{"formula": "Co3Fe(111) surface", "sg": "Pm-3m", "case": "8.0 Å film", "xc": "PBEsol", "nearest-neighbor distance averaged over all atoms [angstrom]": 2.421, "height difference between the highest and lowest nuclei in the film [angstrom]": 6.077, "shortest interatomic distance [angstrom]": 2.410}
{"formula": "Sn3C2Ge", "sg": "P3m1", "case": "(11-20) surface, 7.5 Å film", "xc": "PBEsol", "nearest-neighbor distance averaged over all atoms [angstrom]": 2.227, "height difference between the highest and lowest nuclei in the film [angstrom]": 7.131, "shortest interatomic distance [angstrom]": 2.104}
{"formula": "Al4P3As(11-20) surface", "sg": "R3m", "case": "5.9 Å film", "xc": "PBE", "nearest-neighbor distance averaged over all atoms [angstrom]": 2.367, "height difference between the highest and lowest nuclei in the film [angstrom]": 4.551, "shortest interatomic distance [angstrom]": 2.332}
{"formula": "GeO2(001) surface", "sg": "I4_1/amd", "case": "4.6 Å film", "xc": "PBEsol", "nearest-neighbor distance averaged over all atoms [angstrom]": 1.908, "height difference between the highest and lowest nuclei in the film [angstrom]": 3.277, "shortest interatomic distance [angstrom]": 1.895}
{"formula": "Pb2SSe(11-20) surface", "sg": "R-3m", "case": "8.5 Å film", "xc": "PBEsol", "nearest-neighbor distance averaged over all atoms [angstrom]": 2.758, "height difference between the highest and lowest nuclei in the film [angstrom]": 6.295, "shortest interatomic distance [angstrom]": 2.723}
{"formula": "La3Sn(111) surface", "sg": "Pm-3m", "case": "8.7 Å film", "xc": "PBE", "nearest-neighbor distance averaged over all atoms [angstrom]": 3.417, "height difference between the highest and lowest nuclei in the film [angstrom]": 5.814, "shortest interatomic distance [angstrom]": 3.349}
{"formula": "Cd3Zn2S5", "sg": "Cm", "case": "(010) surface, 4.0 Å film", "xc": "PBEsol", "nearest-neighbor distance averaged over all atoms [angstrom]": 2.325, "height difference between the highest and lowest nuclei in the film [angstrom]": 2.904, "shortest interatomic distance [angstrom]": 2.236}
{"formula": "HfTiN2(110) surface", "sg": "P4/mmm", "case": "4.3 Å film", "xc": "LDA", "nearest-neighbor distance averaged over all atoms [angstrom]": 2.091, "height difference between the highest and lowest nuclei in the film [angstrom]": 2.269, "shortest interatomic distance [angstrom]": 2.067}